| Compound | Symmetry | Case | Method | Remark | E_vac − E_F [eV] | measured |
|---|---|---|---|---|---|---|
| Au4Ba3 | - | slab cut parallel to the (010) plane, around 12 Å in thickness | DFT (r2SCAN) | - | 2.54 | - |
| monoclinic Au5Ta (100) surface | C2/m | film thickness 11.9 Å | r2SCAN+SOC | - | 4.55 | - |
| orthorhombic MoZr2Si6 (001) surface | C222 | film thickness 13.4 Å | DFT (r2SCAN) | - | 3.35 | - |
| rhombohedral In2IrBa (11-20) surface | R3m | film thickness 9.3 Å | hybrid DFT (HSE06) | - | 3.25 | - |
| WCr2 | - | (001) film, about 13 Å thick, with Mn for the outermost Cr | DFT (LDA) | - | 4.35 | - |
| monoclinic Al5P3As2 (100) surface | C2 | film thickness 4.4 Å | DFT (LDA) | - | 4.94 | - |
| cubic barium hexaboride (110) surface | Pm-3m | film thickness 15.0 Å | vdW-DF3-opt1 | - | 4.80 | BaB6 (Pm-3m): work function 3.45 eV (Richardson constant 16 A/cm2K2) |
| δ-chromium (001) surface | - | film thickness 8.4 Å | vdW-DF3-opt2 | - | 5.11 | Cr (Im-3m): work function 4.6 eV (clean surface) |
| tetragonal Al4RhY2Ge2 (101) surface | I4/mmm | film thickness 8.1 Å | DFT (r2SCAN) | - | 3.98 | - |
| CoSeS | P3m1 | sheet, 2 layers | DFT (LDA) | doubtful | 5.43 | - |
| cubic Al2CuNi (110) surface | Fm-3m | film thickness 8.2 Å | vdW-DF2 | - | 4.84 | - |
| orthorhombic titanium monosilicide (010) surface | Cmcm | film thickness 18.6 Å | HSE12s | - | 3.47 | - |
| L21 InCu2Y (110) surface | - | film thickness 9.2 Å | DFT (LDA) | doubtful: the cells may differ in a second way, such as a distortion that only some of them made, so their differences needn't come from the stated change | 3.70 | - |
| hexagonal GaZnZr4C2 (11-20) surface | P-6m2 | film thickness 6.6 Å | DFT (LDA) | - | 3.22 | - |
| GeS | - | N substituting for S in a sheet, 3.7% N | hybrid DFT (HSE06) | doubtful: a missing or small moment may come from starting with too little spin, or none | 6.30 | - |
| orthorhombic Sc3CAs (100) surface | Cmcm | film thickness 3.5 Å | DFT (r2SCAN) | - | 2.98 | - |
| InSb | - | (110) film, about 8 Å thick | SCAN+rVV10 | - | 4.82 | - |
| orthorhombic Al2Ni2Ru3Ti3 (010) surface | Amm2 | film thickness 6.2 Å | WC | - | 4.24 | - |
| tetragonal Ag4Ti (100) surface | I4/m | film thickness 12.8 Å | OFR2 | - | 4.31 | - |
| AlPd8 | - | slab cut parallel to the (001) plane, ~8 Å thick, outermost Al replaced by In | DFT (r2SCAN) | - | 4.98 | - |
| NiS2 | - | (100) film, about 9 Å thick, with O for the outermost S | DFT (r2SCAN) | - | 5.39 | - |
| monoclinic RuAsTe (001) surface | P2_1/c | film thickness 8.8 Å | HLE16 | - | 5.60 | - |
| RuWV4 | - | slab cut parallel to the (110) plane, ~8 Å thick, outermost Ru replaced by Fe | hybrid DFT (HSE06) | - | 4.77 | - |
| Ta2Rh3 | Fdd2 | (010) surface, 13.1 Å film | DFT (LDA) | - | 4.42 | - |
| tetragonal ZnIr3V2 (101) surface | P4/mmm | film thickness 10.7 Å | HSEsol | - | 4.37 | - |
| tetragonal Zr5C2N3 (110) surface | I4/mmm | film thickness 6.9 Å | DFT (r2SCAN) | - | 2.65 | - |
| hexagonal Co3Ti4 (0001) surface | P6_3/m | film thickness 10.5 Å | MS-B86bl | - | 3.87 | - |
| tetragonal AlRu3Ta2 (110) surface | P4/mmm | film thickness 8.8 Å | optB88-vdW | - | 4.49 | - |
| tetragonal AlIr4 (110) surface | I4/m | film thickness 8.5 Å | DFT (LDA) | - | 5.53 | - |
| CoMn3 | - | slab cut parallel to the (0001) plane, ~8 Å thick, outermost Co replaced by Ir | DFT (PBEsol) | - | 5.28 | - |
| ScZrN2 | R-3m | (11-20) surface, 11.2 Å film | BEEF-vdW | - | 2.94 | - |
| Nb3Au | P4/mmm | (110) surface, 9.5 Å film | r2SCAN+SOC | - | 4.39 | - |